r²SCAN gives B substituting for Si at the coincidence interface of Si-terminated NiSi2(111) with Ti-terminated TiN(111) (most open Si site substituted (one solute per 0.88 nm²), 7:12 commensurate cells, misorientation 10.9°, TiN strains -2.8% and -2.8%) (remark: not checked against measurements; an idealized interface, with no sites tried inside the TiN) a segregation energy from a substitutional site in bulk NiSi2 (negative if bound) of 0.32 eV. PBEsol gives P-for-Si substitution at the Σ11 (113)[1-10] symmetric tilt grain boundary in cubic fluorite-type NiSi2 (0.72 nm² per solute atom) (remark: not checked against measurements) a segregation energy from a substitutional site in bulk NiSi2 (negative if bound) (most stable site) of -0.56 eV. r²SCAN gives S substituting for Ni at the metastable form of the coincidence interface of Si-terminated NiSi2(111) with O-terminated α-quartz SiO2(0001) (substitutional solute on the Ni sublattice at 0.7 Å from the interfacial plane, 0.88 nm² per solute, 7:4 supercell matching, rotation 19.1°, in-plane strain in SiO2 of 2.4% and 2.4%) (remark: not checked against measurements; an idealized interface, with no sites tried inside the SiO2; the partner has distorted; the clean interface may be only metastable; the solute relaxes over 1 Å off that site) a segregation energy from a substitutional site in bulk NiSi2 (negative if bound) of -4.10 eV. r²SCAN gives Si substituting for Ni at the coincidence interface of Si-terminated NiSi2(111) with Si-terminated 3C-SiC(111) (substituting on the most compressed Ni site, one antisite atom per 1.13 nm², matched at 9:13 surface cells, rotated by 13.9°, SiC strained by 2.9% and 2.9%) (remark: not checked against measurements; an idealized interface, with no sites tried inside the SiC) a segregation energy from a substitutional site in bulk NiSi2 (negative if bound) of 0.08 eV.